Simulation summary

compound  space group  case  functional  result  experiment
Cu2FeSiSe4  Fmm2, orthorhombic  -  DFT (PBEsol)  unit cell dimension a 7.738 Å; b-axis lattice constant 7.745 Å; c-axis length 10.87 Å; mass per unit volume 5.375 g/cm³; average distance from each atom to its closest neighbor 2.348 Å  -
Ti2NbZn3  P4/mmm  -  DFT (r2SCAN)  unit cell dimension a 2.828 Å; c-axis length 11.55 Å; mass per unit volume 6.912 g/cm³; average distance from each atom to its closest neighbor 2.765 Å  -
SrCaN4  C2, monoclinic  -  DFT (r2SCAN)  unit cell dimension a 6.452 Å; b-axis lattice constant 4.029 Å; c-axis length 6.670 Å; mass per unit volume 3.624 g/cm³; average distance from each atom to its closest neighbor 1.616 Å; β (conventional cell) 103.8 °  -
Si7C  Amm2  -2% biaxial strain in the (010) plane  DFT (PBEsol)  unit cell dimension a 3.556 Å; b-axis lattice constant 7.459 Å; c-axis length 10.14 Å; mass per unit volume 2.575 g/cm³; average distance from each atom to its closest neighbor 2.124 Å; smallest first-neighbour distance of silicon 1.975 Å  -
LaPdNiZn  R3m, rhombohedral  -  DFT (r2SCAN)  unit cell dimension a 4.285 Å; c-axis length 14.55 Å; mass per unit volume 7.952 g/cm³; average distance from each atom to its closest neighbor 2.622 Å  -
Tl2VF6  Fm-3m  -0.8% uniaxial strain along [111]  DFT (PBEsol)  unit cell dimension a 8.487 Å; mass per unit volume 6.234 g/cm³; average distance from each atom to its closest neighbor 2.103 Å; smallest first-neighbour distance of thallium 3.002 Å; longest Tl–neighbour distance in the first coordination sphere 3.024 Å; mean transverse strain ε_trans 0.309 %  -
HgZn2CdSSe3  Cm, monoclinic  (001) in-plane biaxial strain of +0.75%  hybrid DFT (HSE06)  unit cell dimension a 13.87 Å; b-axis lattice constant 4.147 Å; c-axis length 7.156 Å; mass per unit volume 5.848 g/cm³; average distance from each atom to its closest neighbor 2.478 Å; smallest first-neighbour distance of zinc 2.415 Å  -
VPdSb  F-43m, cubic  at 2.5 GPa  DFT (r2SCAN)  unit cell dimension a 6.141 Å; mass per unit volume 8.005 g/cm³; average distance from each atom to its closest neighbor 2.659 Å; mean Pd-site bond distance (CN = 8) 2.659 Å  -
HgTe  P42/mnm, tetragonal  -  DFT (r2SCAN)  unit cell dimension a 8.039 Å; c-axis length 4.648 Å; mass per unit volume 7.256 g/cm³; average distance from each atom to its closest neighbor 2.812 Å; smallest first-neighbour distance of tellurium 2.812 Å; longest Te–neighbour distance in the first coordination sphere 2.901 Å  HgTe (F-43m): density = 8.17 g/cm³
WB4  P63/mmc, hexagonal  -  DFT (r2SCAN)  unit cell dimension a 2.950 Å; c-axis length 10.96 Å; mass per unit volume 9.135 g/cm³; average distance from each atom to its closest neighbor 1.823 Å  -
Sc2ZrPdPt2  C2/c, monoclinic  (001) in-plane biaxial strain of +2%  DFT (r2SCAN)  unit cell dimension a 5.646 Å; b-axis lattice constant 15.41 Å; c-axis length 5.456 Å; mass per unit volume 9.772 g/cm³; average distance from each atom to its closest neighbor 2.756 Å; smallest first-neighbour distance of zirconium 2.728 Å  -
Lu2CrAuC  P4/mmm, tetragonal  at 4 GPa  DFT (r2SCAN)  unit cell dimension a 4.758 Å; c-axis length 3.829 Å; mass per unit volume 11.70 g/cm³; average distance from each atom to its closest neighbor 2.328 Å; mean Lu-site bond distance (CN = 2) 2.379 Å  -